{"compound": "β-Si3N4", "space_group": "P63/m", "system": "C on N's site next to interstitial H, in its lowest form at each charge", "method": "DFT-HSE06", "remark": "not checked against measurements", "relaxation volume ΔV_rel of the 0 charge state [Å^3]": 4.2, "biaxial strain coefficient of the formation energy, (001) plane, tensile strain positive, charge state q = 0 [meV/%]": -97, "minimum ∂E_form/∂ε over orientations, uniaxial tension along [100] with lateral relaxation, charge state 0 [meV/%]": -69, "strain derivative of the defect formation energy for uniaxial stress along [100] (tensile strain positive), charge state 0, maximum over defect orientations [meV/%]": 22}